## Y2AgAuTe (P-6m2)
DFT (PBEsol) results
unit-cell parameter a: 4.535 Å
c: 7.181 Å
ρ_calc: 7.922 g cm⁻³
average nearest-neighbor distance ⟨d_NN⟩: 2.942 Å
minimum first-shell distance around Te: 3.232 Å
maximum distance from Te to its first-shell neighbors: 3.590 Å

## Ca4Co (Pm-3m)
HSE06 hybrid DFT results
electronic DOS in a window of about ±0.2 eV centered on the Fermi energy: 0.621 states/eV per atom
G_H: 16.26 GPa
VRH Young's modulus: 40.46 GPa
elastic stiffness c11: 51.67 GPa
elastic stiffness c12: 13.64 GPa
elastic stiffness c44: 14.65 GPa

## SrAlGaB2O7 (R3)
DFT (PBEsol) results
remark: without LO-TO splitting
maximum zone-center phonon frequency (no LO-TO splitting): 1269 cm^-1

## NbZn (P21/m)
AM05 results
atomic volume: 15.7 Å^3/atom

## Nb4B2SnTe (P-6m2), +2.4% uniaxial strain parallel to [11-20]
DFT (PBEsol) results
electronic DOS in a window of about ±0.2 eV centered on the Fermi energy: 0.392 states/eV per atom
ΔE vs. the undeformed cell: 4.534 meV/atom
uniaxial stress (tension positive): 4.093 GPa

## Cu3TaS3Te (R3m)
r2SCAN meta-GGA results
electron effective mass: 1.16 m₀

## Sn3SiGe (R3m)
optB88-vdW results
formation energy: 0.10 eV per atom

## MgHg2ZnTe4 (R3m)
HSE06 hybrid DFT results
atomic volume: 33.4 Å^3/atom

## Y3ScC2S2 (P3m1)
PET-OMat-S (machine-learned potential) results
atomic volume: 18.2 Å^3/atom

## GaAl2B2As5 (R3m)
DFT (PBEsol) results
remark: doubtful: the gap is so narrow that the bands may be inverted
electron effective mass: 0.23 m₀

## SnCdHgZnS4 (Pm)
DFT (PBEsol) results
remark: doubtful
atomic volume: 26.0 Å^3/atom

## Zn6S2TeSe3 (P1), +0.75% uniaxial strain parallel to [001]
Stillinger-Weber (force field) results
atomic volume: 22.9 Å^3/atom

## Ta3CuAl2 (P2/m)
r2SCAN meta-GGA results
atomic volume: 16.0 Å^3/atom

## Mg2SSe (R-3m), (0001) in-plane biaxial strain of -0.5%
DFT (PBEsol) results
remark: without LO-TO splitting
maximum zone-center phonon frequency (no LO-TO splitting): 348 cm^-1

## InGaAl2P4 (Cm), (001) in-plane biaxial strain of -3%
MACE-MPA-0+D3(BJ) (machine-learned potential) results
ΔE vs. the undeformed cell: 16.44 meV/atom
mean in-plane stress (negative in compression): -4.071 GPa

## Pb3Sn3S4Se2 (P3m1)
DFT (PBEsol) results
elastic stiffness c44: 50.64 GPa
Poisson's ratio (Hill): 0.267
isotropic aggregate V_P: 3.837 km s⁻¹
transverse sound velocity v_t of the polycrystalline aggregate: 2.163 km s⁻¹
elastic Debye temperature θ_D: 243.4 K